Simulation summary

GLLB-SC run on Ti₂YLiO₆ (R3) (remark: doubtful) finished: reciprocal of the direction-averaged inverse hole effective mass = 6.698 m0
r2SCAN+D3(BJ) run on MgGeO₃ (P4mm), on the lattice of MgTiO3 (remark: doubtful) finished: reciprocal of the direction-averaged inverse hole effective mass = 1.661 m0
DFT (LDA) run on AlB₂N₃ (Cm) (remark: doubtful) finished: reciprocal of the direction-averaged inverse hole effective mass = 1.061 m0
DFT (LDA) run on GeAt₂ (P6₃mc) finished: reciprocal of the direction-averaged inverse hole effective mass = 1.150 m0
DFT (r2SCAN) run on ordered GaSe₀.₅S₀.₅, 2D form finished: reciprocal of the direction-averaged inverse hole effective mass = 3.041 m0
DFT-PBEsol run on SnCs₂F₄I₂ (I4/mmm) finished: reciprocal of the direction-averaged inverse hole effective mass = 1.414 m0
hybrid DFT (HSE06) run on PbCO₃ (Pmmn), at 4 GPa (remark: doubtful) finished: reciprocal of the direction-averaged inverse hole effective mass = 2.510 m0
GLLB-SC run on CdMg₂I₆ (C2/m), at 8 GPa finished: reciprocal of the direction-averaged inverse hole effective mass = 0.715 m0
DFT (r2SCAN) run on Hg₂Cd₅Te₇ (R3m) finished: reciprocal of the direction-averaged inverse hole effective mass = 0.120 m0
DFT-PBEsol run on Mg2Cd2HgTe5 (Cm), +2% biaxial strain in the (001) plane, other dimensions held finished: reciprocal of the direction-averaged inverse hole effective mass = 0.221 m0, total energy per atom referenced to zero strain = 6.719 meV atom⁻¹, mean in-plane stress (negative in compression) = 1.595 GPa
DFT (r2SCAN) run on Cs3SO4H (P-43m), +2% uniaxial strain along [111], other dimensions held finished: reciprocal of the direction-averaged inverse hole effective mass = 0.595 m0, total energy per atom referenced to zero strain = 0.630 meV atom⁻¹, σ (uniaxial, tension positive) = 0.661 GPa
mTASK run on AuTlI4 (C2/m) (remark: doubtful) finished: reciprocal of the direction-averaged inverse hole effective mass = 1.776 m0